Simulation summary

crystal  symmetry  theory  remark  result
triclinic LiB<sub>20</sub>N<sub>20</sub>  #2  r²SCAN+D4  the magnetic order is undecided  maximum on-site magnetic moment 0.04 μB; μ_0M_s 0.03 T; absolute spin polarisation at the Fermi level 87 %
monoclinic CuMn<sub>15</sub>Se<sub>15</sub>Br  #8  HSE06  -  maximum on-site magnetic moment 4.40 μB; μ_0M_s 0.07 T; energy change from FM to the most stable non-FM ordering -82 meV per magnetic atom
orthorhombic K<sub>4</sub>RuSb<sub>3</sub>F<sub>24</sub>  #47  PBE0  the magnetic order is undecided  maximum on-site magnetic moment 1.68 μB; μ_0M_s 0.06 T; energy change from FM to the most stable non-FM ordering 0.0 meV per magnetic atom
Sr3CuO2(O2)2  P21/c  r²SCAN+U+rVV10  -  maximum on-site magnetic moment 0.53 μB; μ_0M_s 0.00 T; energy change from FM to the most stable non-FM ordering -99 meV per magnetic atom